{"compound": "MnCuAs", "space_group": "Pnma", "system": "(100) surface, ending in Mn over Cu", "method": "r2SCAN", "work function [eV]": 3.22}
{"compound": "CH5B9Br5Cs", "space_group": "P4/nmm", "system": "(001) surface, ending in half a plane of Cs over Br, from the bulk band edges", "method": "HSE06", "E_vac − E_VBM [eV]": 5.70}
{"compound": "monoclinic zirconia", "space_group": "No. 14", "system": "complex formed by Ta at the Zr position and an O interstitial", "method": "HSE06", "remark": "Ta_Zr–O_i(+1) is lower with its parts further apart", "binding energy of the complex (positive means attraction) for (Ta_Zr-O_i)[1+] from Ta_Zr[1+] + O_i[0] [eV]": -0.23}
{"compound": "orthorhombic calcium orthostannate", "space_group": "No. 74", "system": "O vacancy, Wyck. 8h, x/a = 0, y/b = 0.04, z/c = 0.25", "method": "r2SCAN with HSE06 band edges", "remark": "further charges may be stable", "emission linewidth at room temperature for hole capture by the +1 charge state [eV]": 0.65}